The reaction Hf(NMe2)4 → Hf(NMe2)3* + NMe2* (Hf(NMe2)4 = tetrakis(dimethylamido)hafnium) at a full inhibitor layer of hexamethyldisilazane (bound by SiMe3(NHSiMe3) → Si2C6H18N* + ½ H2; 2.0 per nm²) on W (110), bare (A = 1.48 nm² per cell) was studied in optB88-vdW//r2SCAN+rVV10 (remark: not checked against measurements; from a constrained structure, not a true saddle; the inhibitors move aside, over an unknown barrier), where its ETS relative to the separated reactants equals 2.58 eV, its energy barrier with respect to the adsorbed state equals 3.37 eV and its ΔE‡ shift of the TS level by the inhibitor (inhibited − uninhibited, best site on each) equals 5.55 eV. Within optB88-vdW//r2SCAN+rVV10, the reaction O-H* + MoO2Br2 → O-MoO2Br* + HBr at a full inhibitor layer of (dimethylamino)trimethylsilane (bound by SiMe3(NMe2) + H* → SiC3H9* + C2H7N; 2.8 per nm²) on amorphous SiO2 with 4.1 OH per 100 Å² of surface (A = 1.45 nm² per cell) (remark: not checked against measurements; one patch of a glass that a learned potential made; the slab has a lower form) is found to have an ETS relative to the separated reactants of 0.84 eV, an energy barrier with respect to the adsorbed state of 1.43 eV, a ΔE‡ shift of the TS level by the inhibitor (inhibited − uninhibited, best site on each) of 0.84 eV, an energy of the adsorbed products relative to the separated reactants of 0.08 eV and an energy of the separated products relative to the separated reactants of 0.39 eV. The reaction O-H* + HfCl4 → O-HfCl3* + HCl at a full inhibitor layer of ethanethiol (bound by EtSH + OH* → C2H5S* + H2O; 3.3 per nm²), less one molecule per cell, on amorphous HfO2 with 6.7 OH per 100 Å² of surface (A = 1.19 nm² per cell) was studied in HSE06-D3(BJ)//r2SCAN+rVV10 (remark: not checked against measurements; one patch of a glass that a learned potential made), where its ETS relative to the separated reactants equals -0.73 eV, its energy barrier with respect to the adsorbed state equals 1.64 eV, its ΔE‡ shift of the TS level by the inhibitor (inhibited − uninhibited, best site on each) equals 1.04 eV and its energy of the separated products relative to the separated reactants equals -0.70 eV. Within r2SCAN+rVV10, the reaction Ru(tmm)(CO)3 → Ru(tmm)(CO)2* + CO* (Ru(tmm)(CO)3 = tricarbonyl(trimethylenemethane)ruthenium) at a full inhibitor layer of butylphosphonic acid (bound by BuPO3H2 → PC4H10O3* + ½ H2; 5.6 per nm²), less one molecule per cell, on bare TiN(100) (1.78 nm² cell) (remark: not checked against measurements; from a constrained structure, not a true saddle) is found to have an ETS relative to the separated reactants of 3.34 eV, an energy barrier with respect to the adsorbed state of 3.88 eV and a ΔE‡ shift of the TS level by the inhibitor (inhibited − uninhibited, best site on each) of 4.11 eV. Within ωB97M-V//r2SCAN+rVV10, the reaction [C2H3O2]* + HfCp2Me2 → Me* + [C2H3O2]Hf(C5H5)2Me (HfCp2Me2 = bis(cyclopentadienyl)dimethylhafnium) at a full inhibitor layer of acetic acid (bound by AcOH + NH2* → C2H3O2* + NH3; 4.3 per nm²) on NH2/NH-terminated amorphous Si3N4 (4.3 NH2/nm², 4.3 NH/nm²) (A = 1.16 nm² per cell) (remark: not checked against measurements; from a constrained structure, not a true saddle; its edge-sharing tetrahedra may be unusually reactive; one patch of a glass that a learned potential made; other bonds change too; the slab has a lower form; the true top may be higher) is found to have an ETS relative to the separated reactants of 1.65 eV and an energy barrier with respect to the adsorbed state of 2.65 eV. Within r2SCAN+rVV10, the reaction [C2H5O]* + Hf(NMe2)4 → NMe2* + [C2H5O]Hf(NMe2)3 (Hf(NMe2)4 = tetrakis(dimethylamido)hafnium) at a full inhibitor layer of ethanol (bound by EtOH → C2H5O* + ½ H2; 5.9 per nm²), less one molecule per cell, on Mo (110), bare (A = 1.54 nm² per cell) (remark: not checked against measurements; the reference layer relaxed to a lower form; the top may be a constrained point on the way into the layer) is found to have an ETS relative to the separated reactants of 1.77 eV. The reaction Ru(EtCp)2 → C14H17Ru* + H* (by C-H scission; Ru(EtCp)2 = bis(ethylcyclopentadienyl)ruthenium) at a full inhibitor layer of 1,3-dimethylimidazol-2-ylidene (bound by IMe → C5H7N2* + ½ H2; 3.8 per nm²) on Ru (0001), bare (A = 1.57 nm² per cell) was studied in optB88-vdW//r2SCAN+rVV10 (remark: not checked against measurements; a higher saddle may lie on the way), where its ETS relative to the separated reactants equals 2.35 eV, its energy barrier with respect to the adsorbed state equals 3.18 eV and its ΔE‡ shift of the TS level by the inhibitor (inhibited − uninhibited, best site on each) equals 4.03 eV. Within r2SCAN+rVV10, the reaction Si-Si + HF → Si-F + H-Si of one molecule with one Si-Si bond in silicon-rich hydrogenated amorphous silicon nitride (SiN:H) with 13% H (modelled as Si52N56H16) (at one 2.33 Å bond picked as typical, with the attacked Si bonded to 3 N and 1 Si, and the leaving Si to 2 N and 2 Si at angles of 102°, 111° and 134° to the bond) (remark: barely checked against measurements; the glass is a bond-switching model; other bonds change too; probably about 0.2 eV too low, to judge by coupled cluster on molecules) is found to have a barrier height ΔE‡ relative to the infinitely separated molecule and glass of 1.26 eV and a ΔE‡ relative to the molecule's lowest minimum beside the bond of 1.75 eV.